Calculated properties

Crystal & Symmetry & Case & Functional & Result \\
\hline
Co$_{3}$Ge$_{2}$ (11$\bar{2}$0) surface & P$\bar{6}$m2, hexagonal & d$_{slab}$ = 5.8 Å & PBEsol & mean NN distance 2.348 Å; z$_{max}$ − z$_{min}$ of the slab's atomic positions 4.237 Å; shortest nearest-neighbor distance 2.266 Å \\
BiSbSe$_{2}$Te & - & 2D sheet & PBE & mean NN distance 2.894 Å; distance between the outermost atomic planes 7.247 Å; a-axis lattice constant 7.285 Å; b-axis lattice constant 12.63 Å; mean Bi–neighbor distance (6 nearest neighbors) 3.073 Å; mean Sb–neighbor distance (6 nearest neighbors) 3.004 Å \\
CuCoHf$_{2}$Ge$_{2}$ (11$\bar{2}$0) surface & R3m, rhombohedral & d$_{slab}$ = 4.1 Å & PBEsol & mean NN distance 2.395 Å; z$_{max}$ − z$_{min}$ of the slab's atomic positions 2.613 Å; shortest nearest-neighbor distance 2.272 Å \\
PdAu & P4/nmm & (100) surface, 5.7 Å film & PBE & mean NN distance 2.745 Å; z$_{max}$ − z$_{min}$ of the slab's atomic positions 4.346 Å; shortest nearest-neighbor distance 2.706 Å \\
RbO & Immm & (100) surface, 6.2 Å film & r2SCAN & mean NN distance 2.152 Å; z$_{max}$ − z$_{min}$ of the slab's atomic positions 4.038 Å; shortest nearest-neighbor distance 1.514 Å \\
NiPtGeSi (010) surface & Pmc2$_{1}$, orthorhombic & d$_{slab}$ = 5.9 Å & PBEsol & mean NN distance 2.324 Å; z$_{max}$ − z$_{min}$ of the slab's atomic positions 4.367 Å; shortest nearest-neighbor distance 2.288 Å \\
TaN (tantalum(III) nitride) & P6$_{3}$/mmc, hexagonal & (10$\bar{1}$0) surface, d$_{slab}$ = 7.5 Å & PBEsol & mean NN distance 2.157 Å; z$_{max}$ − z$_{min}$ of the slab's atomic positions 6.247 Å; shortest nearest-neighbor distance 2.106 Å \\
Mo$_{2}$WNbTa$_{2}$ (010) surface & Cmm2, orthorhombic & d$_{slab}$ = 4.6 Å & PBEsol & mean NN distance 2.643 Å; z$_{max}$ − z$_{min}$ of the slab's atomic positions 2.295 Å; shortest nearest-neighbor distance 2.517 Å \\
TiN (titanium(III) nitride) & - & (110) slab, about 9 Å thick, with tantalum in place of the outermost titanium & PBE & mean NN distance 2.101 Å; distance between the outermost atomic planes 7.630 Å; shortest interatomic distance between a substituted site and the remainder of the film 2.072 Å \\
4H-stannic sulfide & - & 2D sheet, N = 2 layers & PBE+D3(BJ) & mean NN distance 2.583 Å; distance between the outermost atomic planes 8.827 Å; average layer spacing d$_{avg}$ 5.862 Å \\
GaTe (gallium monotelluride) & R3m, rhombohedral & 2D sheet, 1-layer-thick film & PBE+D3(BJ) & mean NN distance 2.562 Å; distance between the outermost atomic planes 5.014 Å; a-axis lattice constant 4.076 Å \\
Ga$_{2}$IrLi & - & (110) slab, about 8 Å thick, with magnesium in place of the outermost lithium & PBEsol & mean NN distance 2.583 Å; distance between the outermost atomic planes 7.928 Å; shortest interatomic distance between a substituted site and the remainder of the film 2.756 Å \\